Task: estimate the r²SCAN + SOC result for monoclinic lithium barium hafnium chloride (Li2BaHfCl8) (C2/m).
Answer: valence-band spin splitting 0.00 meV, valence-band spin-splitting strength α_v 0.00 eV Å, CB spin splitting 0.00 meV and conduction-band spin-splitting coefficient α 0.00 eV Å

Q: What does r²SCAN + SOC give for triclinic C32H40Cl4N2Pd (P-1)?
A: The valence-band spin splitting is 0.00 meV, the valence-band spin-splitting strength α_v is 0.00 eV Å, the CB spin splitting is 0.00 meV and the conduction-band spin-splitting coefficient α is 0.00 eV Å.

Task: estimate the r²SCAN + SOC result for orthorhombic indium gallium fluoride (InGaF4) (Cmcm).
Answer: valence-band spin splitting 0.00 meV, valence-band spin-splitting strength α_v 0.00 eV Å, CB spin splitting 0.00 meV and conduction-band spin-splitting coefficient α 0.00 eV Å

Task: estimate the r²SCAN + SOC result for BiCl (C2/m).
Answer: valence-band spin splitting 0.00 meV, valence-band spin-splitting strength α_v 0.00 eV Å, CB spin splitting 0.00 meV and conduction-band spin-splitting coefficient α 0.00 eV Å

Task: estimate the r²SCAN + SOC result for trigonal LaScP2O8 (P-3m1).
Answer: valence-band spin splitting 0.00 meV, valence-band spin-splitting strength α_v 0.00 eV Å, CB spin splitting 0.00 meV and conduction-band spin-splitting coefficient α 0.00 eV Å

Task: estimate the r²SCAN + SOC result for tetragonal sodium barium zirconium fluoride (NaBaZr2F11) (I4_1/a).
Answer: valence-band spin splitting 0.00 meV, valence-band spin-splitting strength α_v 0.00 eV Å, CB spin splitting 0.00 meV and conduction-band spin-splitting coefficient α 0.00 eV Å

Q: What does r²SCAN + SOC give for rhombohedral cesium sodium yttrium chloride (CsNa2YCl6) (R3)?
A: The valence-band spin splitting is 9 meV, the valence-band spin-splitting strength α_v is 0.06 eV Å and the CB spin splitting is 24 meV.

Q: What does r²SCAN + SOC give for trigonal Ca2CN2F2 (P-3m1)?
A: The valence-band spin splitting is 0.00 meV, the valence-band spin-splitting strength α_v is 0.00 eV Å, the CB spin splitting is 0.00 meV and the conduction-band spin-splitting coefficient α is 0.00 eV Å.

Q: What does r²SCAN + SOC give for cubic Ca8N4Se (F-43m)?
A: The valence-band spin splitting is 0.00 meV and the CB spin splitting is 0.00 meV.

Task: estimate the r²SCAN + SOC result for cubic rubidium magnesium cadmium chloride (Rb4MgCd3Cl12) (Im-3m).
Answer: valence-band spin splitting 0.00 meV, valence-band spin-splitting strength α_v 0.00 eV Å, CB spin splitting 0.00 meV and conduction-band spin-splitting coefficient α 0.00 eV Å

Q: What does r²SCAN + SOC give for CsZn5Cl11 (C2/m)?
A: The valence-band spin splitting is 0.00 meV, the valence-band spin-splitting strength α_v is 0.00 eV Å, the CB spin splitting is 0.00 meV and the conduction-band spin-splitting coefficient α is 0.00 eV Å.

Task: estimate the r²SCAN + SOC result for TlIn2PaBr8 (P2/m).
Answer: valence-band spin splitting 0.00 meV, valence-band spin-splitting strength α_v 0.00 eV Å, CB spin splitting 0.00 meV and conduction-band spin-splitting coefficient α 0.00 eV Å